When TaMoS4 [P-6m2] is calculated with rev-vdW-DF2, the average DOS within approximately ±0.4 eV of the Fermi level is 0.349 states/eV per atom.
We ran DFT (r2SCAN) on a neutral selenium self-interstitial (Se_i) in beryllium cadmium zinc selenide (Be2CdZn2Se5) [R3m, #160] (40-atom supercell) and found that its calculated width of the largest electronic gap close to E_F is 1.936 eV and its calculated ε(lowest unoccupied) − ε(highest occupied) is 1.936 eV.
We ran DFT-PBEsol on magnesium ruthenium germanide (MgRu2Ge2) [I4/mmm, #139] and found that its C33 is 207.0 GPa, its C44 is 21.23 GPa, its Hill-averaged Poisson ratio is 0.387, its v_L (polycrystal) is 5.032 km/s, its transverse sound velocity v_t of the polycrystalline aggregate is 2.163 km/s and its Debye characteristic temperature from elastic data is 284.2 K.
When the (110) surface of Y2Nb2C3 [C2/m] (9.7 Å film) is calculated with DFT-PBEsol, the surface energy per unit area is 2.2 J m-2.
We ran PBEsol+DMFT on Fe6Co intermetallic [R-3m, #166] and found that its maximum long-time d-shell magnetic moment in the paramagnetic phase is 1.913 Bohr magnetons and its largest instantaneous d-shell moment m_inst is 2.403 Bohr magnetons.
We ran optPBE-vdW on a niobium atom occupying a tantalum lattice site (Nb_Ta) in tantalum tungsten germanide (TaWGe) [P31m, #157] (site fraction 1/9) (remark: doubtful: it includes the strain energy of another functional's geometry) and found that its substitution energy is -0.2 eV.
We ran DFT (r2SCAN) on NbV4Pt5 [P4/mmm] and found that its mean atomic volume is 14 A^3/atom.
When an aluminum atom occupying a platinum lattice site (Al_Pt) (site 1 of 2) in a sheet of hafnium titanium platinum selenide (HfTiPt2Se8) (site fraction 1/4) is calculated with DFT (LDA) (remark: doubtful), the work function is 5.7 eV.
We ran DFT (r2SCAN) on Cu substituting for Hg (site 1 of 2) in AgHg2InS4 [Cm] (1 in 8) and found that its unit-cell parameter a is 15.20 Å, its unit-cell edge length b is 4.073 Å, its unit-cell parameter c is 7.173 Å, its mean dopant–neighbour distance over the 4 closest atoms is 2.316 Å and its ΔV_atom/V_atom is -2.761 %.
When a (110)-oriented surface of indium tin iodide (InSnI3) [C2/m, #12] (thickness t = 8.6 Å) is calculated with hybrid DFT (HSE06), the E_vac − E_CBM is 3.3 eV.
We ran r2SCAN+rVV10 on an aluminum atom occupying a silicon lattice site (Al_Si) (next to 6 Ni and 2 Si) in Ni4GeSi3 [Cmc21, #36] (16.7% Al doping) and found that its average DOS within approximately ±0.4 eV of the Fermi level is 0.252 states/eV per atom.
We ran DFT (r2SCAN) on Sr2LuNbO6 double perovskite and found that its calculated minimum direct band gap is 3.631 eV.
We ran DFT-PBEsol on Mn2Ge [P63/mmc] and found that its average DOS within approximately ±0.2 eV of the Fermi level is 0.947 states/eV per atom, its spin polarization near E_F is -20.10 % and its largest atomic spin magnetic moment is 2.158 Bohr magnetons.
We ran OFR2 on La2Ag3InAl4 intermetallic [P-4m2, #115] and found that its average DOS within approximately ±0.4 eV of the Fermi level is 0.461 states/eV per atom.
When strontium yttrium platinum phosphide (SrYPt2P2) [P-3m1, #164] is calculated with HISS, the average DOS within approximately ±0.4 eV of the Fermi level is 0.183 states/eV per atom.
We ran vdW-DF on a (010) thin film of yttrium copper telluride (Y2CuTe) (thickness ≈ 11 Å, indices referred to the ordered cell, S substituted for the outermost Te) and found that its work function is 2.9 eV.